Computed values

monoclinic La<sub>8</sub>CuIn<sub>2</sub> (C2/m) was studied in DFT (r2SCAN), where its elastic constant (C46) equals 0.7 GPa.

AuAlTe (C2/m) was studied in r²SCAN+rVV10, where its wavelength (dip in reflectance) equals 500 nm and its reflectance (dip in reflectance) equals 42 %.

orthorhombic Ni<sub>5</sub>Cu<sub>6</sub>Zn (Cmmm) was studied in DFT (r2SCAN), where its plasma frequency equals 4.65 eV, its rms Fermi velocity equals 5.19 ×10⁵ m/s, its resistivity times mean free path equals 12.1 ×10⁻¹⁶ Ω m², its lowest plasma frequency equals 4.59 eV, its highest plasma frequency equals 4.73 eV and its resistivity times mean free path along best axis equals 12.0 ×10⁻¹⁶ Ω m².

Within DFT (r2SCAN), orthorhombic Y<sub>4</sub>RuZn<sub>3</sub> (Pmmm) is found to have a nearest neighbours (Y–Ru) of 2.92 Å and a nearest neighbours (Y–Zn) of 3.03 Å.

Within DFT (r2SCAN), Ti2Nb6Rh (C2/m) is found to have a reflectance (450 nm) of 58 %, a reflectance (550 nm) of 65 %, a reflectance (633 nm) of 66 % and a reflectance (650 nm) of 66 %.

tetragonal Ni<sub>12</sub>Ga<sub>3</sub>As (P4/mmm) was studied in DFT (r2SCAN), where its largest spin moment within a sphere equals 0.38 μB.

cubic Fr<sub>2</sub>RbNbF<sub>6</sub> (Fm-3m) was studied in DFT (r2SCAN), where its net magnetic moment equals 0.00 μB per atom.

Within DFT (r2SCAN), alpha-ThSi2-type lanthanum disilicide is found to have a field gradient Vzz (La) of -1.51 ×10²¹ V/m², a field gradient's asymmetry (La) of 0.00, a quadrupole coupling size (La) of 7.52 MHz, a highest NQR line (La) of 1.61 MHz, a field gradient Vzz (Si) of -3.34 ×10²¹ V/m² and a field gradient's asymmetry (Si) of 0.89.